First-principles data

We ran r²SCAN on ScPtGe (P6̄2m) and found that its Sc 3d orbital occupancy per atom is 1.8, its normalized first moment of the occupied Sc 3d projected density of states about EF is -2.75 eV, its Pt 5d orbital occupancy per atom is 8.9, its normalized first moment of the occupied Pt 5d projected density of states about EF is -4.23 eV, its Ge 4s orbital occupancy per atom is 1.5 and its normalized first moment of the occupied Ge 4s projected density of states about EF is -9.31 eV.
We ran r²SCAN on RhIrCuSi (F4̄3m) and found that its N(EF) with SOC is 0.32 per eV per atom and its spin-orbit-corrected cohesive energy E_coh is 5.51 eV atom⁻¹.